Computed values

When Pt4Sn3As2Se3 (#146) is calculated with DFT (r2SCAN), the crystal density is 10.39 g cm⁻³, the decomposition energy (negative if stable) is 29 meV per atom and the atomization energy per atom is 4.42 eV per atom. When AgSnF5 (#82) is calculated with r2SCAN+rVV10, the crystal density is 4.94 g cm⁻³ and the atomization energy per atom is 3.84 eV per atom.